Calculated properties

HISS predicts that a Si vacancy near the interface of SiO2 on 4H-SiC(11-20) (2.3 Å into the 4H-SiC from interface 1, at a site bonded to 4 C) (remark: one site in one model; the defect moves or rebonds away from this site; its rebonding leaves an atom further out short of a bond; the same calculation in HSE06 missed its lab check) has a Fermi level above the 4H-SiC VBM at which charge states +2 and +1 have equal formation energy of 1.26 eV.